DFT results

rhombohedral AlH3 (R-3c), biaxially strained by -1% in the (10-10) plane
functional: DFT (LDA)
energy relative to the unstrained cell: 1.040 meV/atom
mean in-plane stress, positive in tension: -1.336 GPa

GaAl2N3 (P3m1), -3% biaxial strain in the (0001) plane, other dimensions held
functional: PET-OMAD-S+D3(BJ) (machine-learned potential)
energy relative to the unstrained cell: 31.88 meV/atom
mean in-plane stress, positive in tension: -17.11 GPa

antifluorite Rb2S, uniaxially strained by +2.25% along [001], zero transverse strain
functional: DFT (r2SCAN)
energy relative to the unstrained cell: 1.730 meV/atom
uniaxial stress, positive in tension: 0.660 GPa

tetragonal Al2AsSb (P-4m2), biaxially strained by -2% in the (001) plane
functional: DFT (PBE)
energy relative to the unstrained cell: 6.449 meV/atom
mean in-plane stress, positive in tension: -1.945 GPa

B2PSb (R3m), +3% uniaxial strain along [0001], other dimensions held
functional: DFT (PBEsol)
energy relative to the unstrained cell: 12.36 meV/atom
uniaxial stress, positive in tension: 8.819 GPa

tetragonal MgCdS2 (P-4m2), +3% equibiaxial strain in (001), other strain components zero
functional: PBEsol+D3
energy relative to the unstrained cell: 16.54 meV/atom
mean in-plane stress, positive in tension: 3.670 GPa

tetragonal GaAl2P3 (I-4m2), under uniaxial strain of -0.8% in the [001] direction
functional: PET-OMat-S (machine-learned potential)
energy relative to the unstrained cell: 0.373 meV/atom
uniaxial stress, positive in tension: -0.699 GPa

trigonal YScAlN3 (P3m1), biaxially strained by -3% in the (0001) plane
functional: PW91
energy relative to the unstrained cell: 31.14 meV/atom
mean in-plane stress, positive in tension: -14.98 GPa